beta-Ga2O3 (C2/m), B on Ga's site, on the 4i site with 4 O neighbours at a mean 1.85 Å | r2SCAN | Bader charge of the B atom (defect charge 0) 2.42 e
interstitial boron in an m-HfO2(001) stack contacted on both sides by Ti3AlC(001) electrodes, in the electrode's outer plane at interface 1, 7.5×10¹³ per cm² | PBEsol (remark: one site in one model) | Bader charge of the B atom -2.40 e
trigonal Te (#152), B(Te) center | r2SCAN+rVV10 | Bader charge of the B atom (defect charge -1) -0.11 e | Bader charge of the B atom (defect charge -3) -0.08 e
zinc-blende AlAs (#216), B(i) center | r2SCAN | Bader charge of the B atom (defect charge +1) -0.60 e | Bader charge of the B atom (defect charge 0) -1.04 e | Bader charge of the B atom (defect charge -1) -1.56 e
cristobalite-like GeSe2 (#122), B(i) center | r2SCAN+rVV10 | Bader charge of the B atom (defect charge 0) 0.65 e | Bader charge of the B atom (defect charge -1) 0.65 e
alpha-Si3N4, B(i) center | r2SCAN | Bader charge of the B atom (defect charge +3) 2.25 e | Bader charge of the B atom (defect charge +2) 1.56 e | Bader charge of the B atom (defect charge -1) -0.37 e | Bader charge of the B atom (defect charge -2) -1.37 e | Bader charge of the B atom (defect charge -3) -1.66 e
bixbyite Sc2O3, B(i) center | r2SCAN | Bader charge of the B atom (defect charge +3) 2.41 e | Bader charge of the B atom (defect charge +1) 1.07 e | Bader charge of the B atom (defect charge 0) 0.65 e | Bader charge of the B atom (defect charge -1) 0.27 e
ferroelectric LiNbO3 (R3c), B on Li's site | r2SCAN | Bader charge of the B atom (defect charge +2) 2.42 e
anatase TiO2 (#141), B(O) center | r2SCAN | Bader charge of the B atom (defect charge +5) 2.43 e
tetragonal TiBaO3, B(O) center, on the 1b site with 2 Ti neighbours at a mean 2.05 Å | r2SCAN (remark: the perfect host is probably unstable at 0 K; this charge state isn't settled) | Bader charge of the B atom (defect charge +5) 2.37 e | Bader charge of the B atom (defect charge -2) -1.15 e | Bader charge of the B atom (defect charge -3) -1.27 e
CaF2 (Fm-3m), B on F's site | r2SCAN (remark: this charge state isn't settled) | Bader charge of the B atom (defect charge +4) 2.52 e | Bader charge of the B atom (defect charge +2) 1.02 e | Bader charge of the B atom (defect charge +1) 0.19 e | Bader charge of the B atom (defect charge 0) -0.47 e | Bader charge of the B atom (defect charge -1) -1.19 e | Bader charge of the B atom (defect charge -2) -1.74 e
sinoite (Si2ON2), B(O) center | r2SCAN | Bader charge of the B atom (defect charge +3) 2.25 e | Bader charge of the B atom (defect charge +1) -0.57 e | Bader charge of the B atom (defect charge 0) -1.38 e | Bader charge of the B atom (defect charge -1) -1.89 e | Bader charge of the B atom (defect charge -2) -2.27 e
cubic ordered InAs0.25P0.75 (#215), B(P) center, an ordered alloy | r2SCAN+rVV10 | Bader charge of the B atom (defect charge -1) -0.77 e | Bader charge of the B atom (defect charge -2) -0.80 e
4H-SiC(0001) covered with H, neutral B atom on Si's site, 0.98 nm² cell | r2SCAN+rVV10 | Bader charge of the B atom (in the top atomic layer) 1.79 e | Bader charge of the B atom (in the third atomic layer) 1.77 e | Bader charge of the B atom (in the fifth atomic layer) 1.73 e | Bader charge of the B atom (in the top atomic layer, without that site's H) 1.92 e
tetragonal ordered Ge0.25Si0.75 (#115), B(i) center, an ordered alloy | r2SCAN (remark: the guest may have taken a host atom's site; this charge state isn't settled; may be far off, from a poor partition) | Bader charge of the B atom (defect charge +1) -1.47 e
HfO2 (Pca21), interstitial B | r2SCAN | Bader charge of the B atom (defect charge +3) 2.40 e | Bader charge of the B atom (defect charge +1) 1.33 e | Bader charge of the B atom (defect charge -1) 0.24 e
monoclinic ordered In0.125Al0.875N (#8), B(N) center, an ordered alloy, on the 2a site with 4 Al neighbours at a mean 1.94 Å | r2SCAN | Bader charge of the B atom (defect charge +4) 0.79 e | Bader charge of the B atom (defect charge +1) -1.74 e | Bader charge of the B atom (defect charge 0) -2.32 e | Bader charge of the B atom (defect charge -1) -2.88 e | Bader charge of the B atom (defect charge -2) -3.40 e